At the DFT (r2SCAN) level, an O atom (bonded to 3 Ga at 1.88 to 2.11 Å) in amorphous Ga<sub>2</sub>O<sub>3</sub> (a-Ga<sub>2</sub>O<sub>3</sub>) (undefected host, quenched structure no. 3) (remark: such values missed their lab check; a learned potential made the glass) shows a quadrupole coupling C_Q of ¹⁷O of 3.07 MHz and a field-gradient asymmetry η of 0.74.
According to DD-RSH-CAM, P on W's site in 2H-WS2 (space group P63/mmc) (remark: this method missed its lab check on levels) has a zero phonon line (electron capture at charge 0) of 1.27 eV, a relaxation energy (electron capture at charge 0) of 0.03 eV, an emission peak if radiative (electron capture at charge 0) of 1.24 eV and an emission width at 300 K (electron capture at charge 0) of 0.10 eV.
According to r2SCAN-D4//ωB97X-D3(BJ), gaseous Mn(allyl)2 (name: bis(allyl)manganese) (remark: not checked against measurements; a ground state's spin is unsure) has a vertical ionization energy of 6.37 eV, an adiabatic ionization energy (the cation is rearranged) of 6.28 eV, an adiabatic electron affinity of 0.46 eV and an anion vertical detachment energy of 0.97 eV.
At the DFT (PBEsol) level, aluminum impurity at the (20-21)[1-210] symmetric tilt boundary in hexagonal close-packed ruthenium (area per solute atom of 0.72 nm²) (remark: the same calculation in r2SCAN missed its lab check) shows a segregation energy from a substitutional site in bulk Ru (negative if bound) (most stable site) of -0.63 eV.
According to DFT (r2SCAN), the Ta adatom on the mixed Si/Ta-terminated Ta<sub>2</sub>Si(101) surface (CuAl<sub>2</sub> structure) (lowest-energy termination, no surface reconstruction) (remark: not checked against measurements; its lowest form is Ta on Si's site plus Si adatom; a lower path may exist; this ideal face wouldn't be stable in equilibrium) has a Vineyard attempt frequency (across [-1-11]) of 40 THz and a magnitude of the saddle's imaginary frequency (across [-1-11]) of 1.2 THz.
According to hybrid DFT (HSE06), Si-doped polar orthorhombic ZrO<sub>2</sub> (Pca2₁) with Si on 6.25% of cation sites (no applied stress, one SQS realization with cell contents Zr<sub>30</sub>Si<sub>2</sub>O<sub>64</sub>) (remark: not checked against measurements; the polar phase is strongly distorted) has a mean optical permittivity of 4.56.
According to ωB97M-V//ωB97X-D3(BJ), SiOBr<sub>2</sub>⁺ → SiOBr⁺ + Br (gas phase) (remark: not checked against measurements) has a dissociation energy at 0 K of 2.21 eV.
According to DFT (r2SCAN), the N-Au pair (N<sub>Si</sub>–Au<sub>Si</sub>) in diamond cubic silicon (space group Fd-3m, cubic) (charge 0, C3v symmetry, atom: the defect's N, with 3 Si as neighbours) (remark: the ground state's spin is unsure; another spin is lower in r2SCAN) has an on-site force constant (stiffest axis, with all other atoms held) of 17.7 eV/Å², an on-site force constant (middle axis, with all other atoms held) of 17.6 eV/Å² and an on-site force constant (softest axis, with all other atoms held) of 5.49 eV/Å².
According to DD-r2SCAN, a substitutional Pt impurity at the Ga site (Pt<sub>Ga</sub>) in CuAu-type InGaAs<sub>2</sub> (total magnetization (μB): 1 for q = 0, 0 for q = -1) (remark: from an extrapolated curve; such barriers missed their lab check, and real ones can be far lower) has a classical capture barrier from the configuration-coordinate curves (hole capture at charge -1) of 0.29 eV.
At the rev-vdW-DF2 level, the band of the bend of NH bonded to three Al (12 modes per cell) on AlN(10-10), with one NH2 on each top Al and one H on each top N (0.9 nm² cell) (remark: not checked against measurements) shows an infrared intensity (per cell, field normal to the surface) of 3.6 km/mol.
According to r2SCAN + spin-orbit coupling + Boltzmann transport with a constant mean free path, CaGa (space group Cmcm, orthorhombic) (structure optimized with r2SCAN, axes chosen so that b > c > a) (remark: not checked against measurements; the lattice has imaginary phonons at 295 K in one or more functionals) has a transverse orbital magnetoresistance Δρ/ρ (averaged over three axes, with field times mean free path at 100 T nm) of 1.1 %, a transverse orbital magnetoresistance Δρ/ρ (averaged over three axes, with field times mean free path at 1000 T nm) of 29 %, a longitudinal orbital magnetoresistance Δρ/ρ (averaged over three axes, with field times mean free path at 100 T nm) of 0.19 % and a longitudinal orbital magnetoresistance Δρ/ρ (averaged over three axes, with field times mean free path at 1000 T nm) of 5.1 %.
According to ωB97X-D3(BJ), the MoF<sub>6</sub> + H<sub>2</sub>O<sub>2</sub> → Mo(OOH)F<sub>5</sub> + HF protolysis transition state in the gas phase (singlet reaction channel) has a Mo-F distance (breaking bond) of 2.20 Å, a Mo-F Mayer bond order (breaking bond) of 0.48, a H-O distance (breaking bond) of 1.28 Å, a H-O Mayer bond order (breaking bond) of 0.37, a Mo-O distance (forming bond) of 2.11 Å and a Mo-O Mayer bond order (forming bond) of 0.78.
At the B2GP-PLYP-D3(BJ)//ωB97X-D3(BJ) level, gaseous Si(vinyl)3 (name: trivinylsilicon) (remark: not checked against measurements) shows a vertical ionization energy of 6.56 eV, an adiabatic ionization energy of 5.92 eV, a vertical electron affinity of 0.83 eV, an adiabatic electron affinity of 1.27 eV and an anion vertical detachment energy of 1.80 eV.
At the LC-ωPBE-D3(BJ)/SMD//B3LYP-D4 level, the aqueous HCl + Si(OH)<sub>3</sub>(N(SiH<sub>3</sub>)<sub>2</sub>) reaction that gives SiCl(OH)<sub>3</sub> + SiH<sub>3</sub>(NHSiH<sub>3</sub>) (undissociated species, c = 1 mol/L, pure H2O as implicit solvent only) (remark: checked against only a few measurements) shows a Gibbs energy of reaction at 25 °C of -26.2 kJ/mol.
According to scalar-relativistic ωB97M-V, the Ga + Nb system (two neutral atoms in free space) (energy: CM frame, scattering: classical, potential: repulsive part, state: lowest found) (remark: not checked against measurements) has a momentum-transfer cross section (at 100 eV) of 4.25 Å², a momentum-transfer cross section (at 300 eV) of 2.62 Å², a momentum-transfer cross section (at 1000 eV) of 1.43 Å² and a momentum-transfer cross section (at 3000 eV) of 0.769 Å².
At the a collision-limit estimate on PBE0-D3(BJ) level, the gas-phase reaction Fe(CO)4(PEt3) → Fe(CO)3(PEt3) + CO (remark: not checked against measurements; the functionals disagree widely; a ground state's spin is unsure) shows a log10 of an upper bound on the high-pressure rate constant in s⁻¹ (200 °C) of 0.7, a log10 of an upper bound on the high-pressure rate constant in s⁻¹ (300 °C) of 4.1 and a log10 of an upper bound on the high-pressure rate constant in s⁻¹ (400 °C) of 6.4.